| formula | case | method | remark | result |
|---|---|---|---|---|
| wurtzite AlN with Be on 16.7% of the cation sites and Sn on 16.7% of the cation sites | stress-free, one quasi-random Al32Be8Sn8N48 cell, single domain | r²SCAN+rVV10 | - | clamped-ion piezoelectric constant e33 -0.49 C/m²; internal-strain part of the piezoelectric constant e33 1.91 C/m²; clamped-ion elastic constant C33 459 GPa |
| Hf0.5Zr0.5O2:Zn (Pca2₁, 6.25% cation-site substitution, 3.12% of O sites vacant for charge balance) | stress-free, one quasi-random Hf15Zr15Zn2O62 cell, single domain, axis 1 the long one and 3 along the polarization as counted from fluorite | r²SCAN+rVV10 | - | clamped-ion piezoelectric constant e33 0.55 C/m²; internal-strain part of the piezoelectric constant e33 -1.48 C/m²; clamped-ion elastic constant C33 436 GPa |
| polar o-Hf0.5Zr0.5O2 co-doped on the cation sublattice with La (6.25%) and P (6.25%) | stress-free, one quasi-random Hf14Zr14La2P2O64 cell, single domain, axis 1 the long one and 3 along the polarization as counted from fluorite | r²SCAN+rVV10 | the polar phase is strongly distorted; a more distorted form of the stress-free polar phase is lower; functionals disagree widely | clamped-ion piezoelectric constant e33 0.44 C/m²; internal-strain part of the piezoelectric constant e33 -2.23 C/m² |
| In-substituted wurtzite GaN (16.7% cation-site substitution) | (0001) film at +2% biaxial strain, one quasi-random Ga40In8N48 cell, single domain | r²SCAN+rVV10 | - | clamped-ion piezoelectric constant e33 -0.78 C/m²; internal-strain part of the piezoelectric constant e33 1.93 C/m²; clamped-ion elastic constant C33 403 GPa |